Within SevenNet-l3i5 (machine-learned potential), Nb3Cr in Immm is found to have an energy relative to the C2/m structure of 0.00 meV/atom.
ordered Sn₁.₅Ge₀.₅N in P6₃/mmc was studied in MACE-MPA-0 (machine-learned potential), where its lowest optical phonon at the zone centre (negative if imaginary) equals -161.3 cm⁻¹.
Within MACE-MPA-0 (machine-learned potential), PdCoNi₆ intermetallic in Pmm2 is found to have a bulk modulus of 201 GPa.
LaIrPdSb2 in P4/nmm (-4.5% uniaxial strain along [001], other dimensions held) was studied in vdW-DF-C09, where its density of states within about 0.2 eV of the Fermi level equals 0.420 states/eV per atom.
Within r²SCAN, magnesium cadmium zinc oxide (Mg₂CdZn₄O₇) in R3m is found to have a lattice constant a of 3.261 Å, a lattice constant c of 56.68 Å, a density of 5.101 g/cm³ and a mean distance to the nearest neighbour of 1.979 Å.
Within r²SCAN, CoRuNi₂ intermetallic in Pmm2 (Pmm2 order) (remark: doubtful: it includes the strain energy of another functional's geometry) is found to have a formation energy of 0.1 eV/atom.
Within PET-OMat-S (machine-learned potential), Zr₂TiCo₃Cu₆ intermetallic in Fmmm (-0.8% biaxial strain in the (001) plane) is found to have an energy relative to the unstrained cell of 1.200 meV/atom and a mean in-plane stress, positive in tension of -1.798 GPa.
Within rev-vdW-DF2, zirconium telluride (Zr₃Te₂) in I4/mmm (+3% biaxial strain in the (001) plane, other dimensions held) is found to have a density of states within about 0.2 eV of the Fermi level of 0.617 states/eV per atom, an energy relative to the unstrained cell of 26.77 meV/atom and a mean in-plane stress, positive in tension of 5.511 GPa.
MgPd₆Ga intermetallic in P4/mmm was studied in PBEsol, where its volume equals 15 Å³/atom.
Mo4SiC2P in P-6m2 was studied in PBEsol, where its volume equals 12 Å³/atom.
Within MACE-MPA-0 (machine-learned potential), In12C2P3N in P1 (-1.2% biaxial strain in the (001) plane) is found to have a volume of 21 Å³/atom.
Within MACE-MPA-0 (machine-learned potential), manganese iron magnesium nitride (MnFe₂MgN) in P4/mmm (+2% biaxial strain in the (001) plane) is found to have an energy relative to the unstrained cell of 8.560 meV/atom and a mean in-plane stress, positive in tension of 5.596 GPa.